{"formula": "stillwellite-type PrGeBO5", "sg": "#144", "xc": "r2SCAN", "remark": "4f levels left out", "calculated band gap E_g [eV]": 4.83}
{"formula": "Ba5Se4S", "sg": "#71", "case": "n-type conduction", "xc": "r²SCAN + SOC", "S at carrier concentration 1e+18 cm⁻³ and T = 600 K [μV/K]": -588, "S at carrier concentration 1e+19 cm⁻³ and T = 600 K [μV/K]": -391, "S at carrier concentration 1e+20 cm⁻³ and T = 600 K [μV/K]": -202, "S at carrier concentration 1e+21 cm⁻³ and T = 600 K [μV/K]": -64}